RPBE on r2SCAN geometries predicts that Nb_Ti substitutional defect in amorphous Ru₅₀Ti₅₀ (sample mean, one value per site) (remark: the same calculation in r2SCAN missed its lab check; a learned potential made the glass; only 1 site gave a value; sites were chosen for an easy hop of the host's atom) has a vacancy-hop activation energy relative to Ti self-diffusion (migration barrier difference minus binding energy) of 0.17 eV.

PBEsol on r2SCAN geometries gives Sb_Ti substitutional defect in amorphous TiSi (sample mean, one value per site) (remark: not checked against measurements; a learned potential made the glass; some hops differ from the host atom's; only 2 sites gave a value; sites were chosen for an easy hop of the host's atom) a vacancy-hop activation energy relative to Ti self-diffusion (migration barrier difference minus binding energy) of -0.44 eV.

PBEsol on r2SCAN geometries gives Mg_Ti substitutional defect in amorphous TiSi (sample mean, one value per site) (remark: not checked against measurements; a learned potential made the glass; only 2 sites gave a value; sites were chosen for an easy hop of the host's atom) a vacancy-hop activation energy relative to Ti self-diffusion (migration barrier difference minus binding energy) of -0.82 eV.